Computed values

| Formula | Space group | System | Functional | Remark | Result |
|---|---|---|---|---|---|
| TaMo3CN | No. 44 | (100) surface plane, 8.5 Å thick layer | MACE-MPA-0 (machine-learned potential) | - | E_surf 2.11 J/m2 |
| MoIr3Al2 | P4/mmm | (110) surface, 8.1 Å film | DFT-PBEsol | - | E_surf 2.78 J/m2 |
| B19 MoRh | - | (001) surface plane, 14.3 Å thick layer | optB88-vdW | doubtful: it includes the strain energy of another functional's geometry | E_surf 2.38 J/m2 |
| Ba2SrAl2As4 | No. 2 | neutral Ba monovacancy (V_Ba), 36-atom simulation cell | r²SCAN+rVV10 | - | calculated largest spacing between adjacent energy levels near the Fermi level 0.646 eV; calculated HOMO-LUMO energy gap ΔEHL 0.000 eV |